DFT results

| formula | case | functional | remark | distance from Ta to its nearest bonded N neighbour [angstrom] | Ta-N bond length (max) [angstrom] | Ta–Si(ads) bond length [angstrom] |
|---|---|---|---|---|---|---|
| bare, distorted (100) surface of cubic TaN | surface Ta atom (bonded to 5 N, and to Si of the adsorbate; 0.6 Å below the adsorbate-free surface's top heavy atom) beside intact adsorbed Si2Cl6, coverage 0.65 per nm² | r2SCAN+rVV10 | the thin slab distorts; the surface is metastable, as it has a lower form; partly dissociated, with a bond stretched by over 18% | 2.19 | 2.35 | 2.82 |